{"formula": "orthorhombic NiPtFe5Mn", "sg": "Amm2", "xc": "WC", "magnetic moment [μB per atom]": 2.15}